Mobile holes (h⁺) in orthorhombic K2NaInP2 [Ibam] was studied in HSE06 + SOC, where its (S²σ/τ)_max at T = 300 K equals 9.3 ×10¹⁰ W/(m K² s), its (S²σ/τ)_max at T = 600 K equals 21 ×10¹⁰ W/(m K² s) and its (S²σ/τ)_max at T = 900 K equals 27 ×10¹⁰ W/(m K² s).